Calculated properties

DFT (r2SCAN) predicts that TlBiTe2 [R-3m, #166] has a ρ of 7.78 g/cc, a decomposition energy (negative if stable) of -41 meV per atom and an E_coh per atom of 2.58 eV per atom. As measured, it has a density of 8.06 g/cm³ (rhombohedral, experimental density).
DFT (r2SCAN) predicts that Sc3NiSi2 [Pnma] has a ρ of 3.82 g/cc, a decomposition energy (negative if stable) of 28 meV per atom, an E_coh per atom of 5.14 eV per atom and a total DOS at the Fermi energy of 0.52 per eV per atom.
r2SCAN+rVV10 gives Fe7Co2 [P-3m1, #164] a ρ of 8.28 g/cc, a decomposition energy (negative if stable) of 10 meV per atom, an E_coh per atom of 5.05 eV per atom and a total DOS at the Fermi energy of 0.32 per eV per atom.
DFT (r2SCAN) gives BaPt4In4 [P42/nmc] a ρ of 11.13 g/cc, a decomposition energy (negative if stable) of 26 meV per atom, an E_coh per atom of 4.50 eV per atom and a total DOS at the Fermi energy of 0.49 per eV per atom.
DFT (r2SCAN) gives VB3 [C2/m] a ρ of 4.49 g/cc, a decomposition energy (negative if stable) of 35 meV per atom, an E_coh per atom of 6.36 eV per atom and a total DOS at the Fermi energy of 0.18 per eV per atom.
DFT (r2SCAN) predicts that TiNbCu2 [P4/nmm, #129] has a ρ of 7.64 g/cc, an E_coh per atom of 4.74 eV per atom and a total DOS at the Fermi energy of 0.625 per eV per atom.
DFT (r2SCAN) predicts that VIr2 [P4/mmm, #123] has a ρ of 17.49 g/cc, a decomposition energy (negative if stable) of 38 meV per atom, an E_coh per atom of 6.84 eV per atom and a total DOS at the Fermi energy of 0.54 per eV per atom.
r2SCANh gives Cd7GeSi8As4P12 [P1, #1] (spin-restricted) a ρ of 4.19 g/cc.
r2SCAN+rVV10 gives rhombohedral Sb2Se3 [R-3m] a ρ of 5.87 g/cc, a decomposition energy (negative if stable) of 17 meV per atom and an E_coh per atom of 3.01 eV per atom. As measured, Sb2Se3 (Pnma) has a density of 5.81 g/cm³ (300 K) and a cohesive energy of 2.82 eV per atom (heats of formation).
hybrid DFT (HSE06) gives Pb8Ti7WO24 [Pm-3m, #221] a ρ of 8.72 g/cc and a decomposition energy (negative if stable) of 89 meV per atom.
r2SCAN+rVV10 predicts that Ag8In7HfTe8Se8 [C2] has a ρ of 5.95 g/cc, a decomposition energy (negative if stable) of 90 meV per atom, an E_coh per atom of 3.29 eV per atom and a total DOS at the Fermi energy of 0.15 per eV per atom.
r2SCAN+rVV10 predicts that Ti5CuSn3 [P63/mcm] has a ρ of 6.89 g/cc, a decomposition energy (negative if stable) of -16 meV per atom, an E_coh per atom of 4.76 eV per atom and a total DOS at the Fermi energy of 0.64 per eV per atom.
DFT (r2SCAN) predicts that Sc3CoSb2 [Pnma, #62] has a ρ of 5.69 g/cc, a decomposition energy (negative if stable) of 55 meV per atom, an E_coh per atom of 4.46 eV per atom and a total DOS at the Fermi energy of 0.45 per eV per atom.
r2SCAN+rVV10 predicts that Mg24Zn7CrTe32 [P-42m] has a ρ of 4.18 g/cc, a decomposition energy (negative if stable) of 29 meV per atom and an E_coh per atom of 3.05 eV per atom.
DFT (r2SCAN) predicts that CuScSe2 [C2/m, #12] has a ρ of 5.33 g/cc, a decomposition energy (negative if stable) of -3 meV per atom and an E_coh per atom of 4.54 eV per atom. When CuScSe2 (trigonal, P-3) is measured, the density is 5.39 g/cm³ (X-ray).
DFT (r2SCAN) gives Ca3SiO4Cl2 [P21/c, #14] a ρ of 2.73 g/cc, a decomposition energy (negative if stable) of -15 meV per atom and an E_coh per atom of 5.65 eV per atom.
r2SCAN+U gives TaMo2O6 [P42nm, #102] a ρ of 7.30 g/cc and a decomposition energy (negative if stable) of 16 meV per atom.
DFT (r2SCAN) predicts that monoclinic Ta6S has a ρ of 15.14 g/cc, a decomposition energy (negative if stable) of -1 meV per atom, an E_coh per atom of 7.56 eV per atom and a total DOS at the Fermi energy of 0.55 per eV per atom. When it is measured, the density is 15.21 g/cm³ (directly measured density).
DFT (r2SCAN) predicts that IrSbSe4 [C2/m, #12] has a ρ of 6.85 g/cc, a decomposition energy (negative if stable) of -36 meV per atom and an E_coh per atom of 3.67 eV per atom.
r2SCAN+rVV10 gives ordered ZrIn0.8Al0.2 [P4/mmm, #123] a ρ of 7.39 g/cc, a decomposition energy (negative if stable) of 11 meV per atom, an E_coh per atom of 4.88 eV per atom and a total DOS at the Fermi energy of 0.58 per eV per atom.
DFT (r2SCAN) predicts that Ho2Mn2O7 [Fd-3m] has a ρ of 7.65 g/cc and a decomposition energy (negative if stable) of -57 meV per atom.
DFT (r2SCAN) predicts that ScZr3B [Pm-3m] has a ρ of 5.12 g/cc, an E_coh per atom of 5.56 eV per atom and a total DOS at the Fermi energy of 1.06 per eV per atom.
DFT (r2SCAN) predicts that YCo3Ni2 [P6/mmm, #191] has a ρ of 7.79 g/cc, a decomposition energy (negative if stable) of 47 meV per atom, an E_coh per atom of 4.73 eV per atom and a total DOS at the Fermi energy of 0.85 per eV per atom.
DFT (r2SCAN) gives La2Sn2SiO9 [C2/m, #12] a ρ of 6.08 g/cc, a decomposition energy (negative if stable) of 40 meV per atom and an E_coh per atom of 6.02 eV per atom.